Calculated properties

compound, case, functional, remark, ²H quadrupole coupling constant C_Q [MHz], quadrupolar asymmetry parameter ηQ
a-InGaZnO4 (cooling rate 270 K/ps), "H atom (of a hydroxyl; nearest O at 0.983 and 1.98 Å; its O has In at 2.19 Å (which has 6 O), In at 2.19 Å (6 O), In at 2.42 Å (3 O)) at interstitial H (charge -1; as a hydroxyl; nearest metals In at 2.6 Å, In at 2.7 Å, Ga at 2.8 Å, In at 2.8 Å and In at 3.0 Å)", HSE06 on r²SCAN geometries, "such values missed their lab check, which had only other elements; a learned potential made the glass; metals trap two of the electrons, and in HSE06 such forms are almost never as stable as charge +1; includes a lasting rearrangement of the glass", 0.245, 0.04